{"formula": "Nb₃B₂", "sg": "#127", "xc": "WC", "density of states within about 0.2 eV of the Fermi level [states/eV per atom]": 0.296}
{"formula": "Zr₂InC MAX phase", "xc": "GGA-PBEsol", "density of states within about 0.2 eV of the Fermi level [states/eV per atom]": 0.285, "shear modulus (Hill average) [GPa]": 89.92, "Young's modulus (Hill average) [GPa]": 218.9, "elastic constant C11 [GPa]": 267.8, "elastic constant C12 [GPa]": 66.98, "elastic constant C13 [GPa]": 64.81}
{"formula": "MgHf₄Co₅", "sg": "#123", "xc": "optB88-vdW", "density of states within about 0.2 eV of the Fermi level [states/eV per atom]": 0.970}
{"formula": "Zr₅S₄", "sg": "#87", "case": "+1.5% biaxial strain parallel to (001)", "xc": "HSE06", "density of states within about 0.2 eV of the Fermi level [states/eV per atom]": 0.500}
{"formula": "MgV₂B₆", "sg": "#191", "xc": "r²SCAN", "density of states within about 0.2 eV of the Fermi level [states/eV per atom]": 0.245}
{"formula": "GeScGaTe₄", "case": "two-dimensional structure", "xc": "r²SCAN", "density of states within about 0.2 eV of the Fermi level [states/eV per atom]": 0.373}
{"formula": "Mn3Co4Al", "sg": "Cmmm", "xc": "GGA-PBEsol", "density of states within about 0.2 eV of the Fermi level [states/eV per atom]": 0.601, "spin polarisation near the Fermi level [%]": 88.93, "largest spin moment on one atom [μB]": 2.688}
{"formula": "Zn₂InSb₂", "sg": "#139", "case": "-2.4% biaxial strain parallel to (110)", "xc": "LDA (VWN)", "density of states within about 0.2 eV of the Fermi level [states/eV per atom]": 0.363}
{"formula": "Ti₂ZrRuN₄", "sg": "#187", "case": "pressurized to 3 GPa", "xc": "r2SCAN+SOC", "density of states within about 0.2 eV of the Fermi level [states/eV per atom]": 0.712}
{"formula": "CuSnSb2", "sg": "I-42d", "case": "-1.5% biaxial strain in the (001) plane", "xc": "LDA", "density of states within about 0.2 eV of the Fermi level [states/eV per atom]": 0.516}
{"formula": "MgLa₃Ce₃Sn", "sg": "#115", "case": "+3% (110) biaxial strain, out-of-plane dimension fixed", "xc": "GGA-PBEsol", "density of states within about 0.2 eV of the Fermi level [states/eV per atom]": 3.089, "spin polarisation near the Fermi level [%]": 45.91, "largest spin moment on one atom [μB]": 0.920, "energy relative to the unstrained cell [meV/atom]": 14.61, "mean in-plane stress, positive in tension [GPa]": 2.653}
{"formula": "ScPtCuGa", "sg": "#216", "xc": "vdW-DF3-opt1", "density of states within about 0.2 eV of the Fermi level [states/eV per atom]": 0.488, "mean Fermi velocity [10⁵ m/s]": 5.577}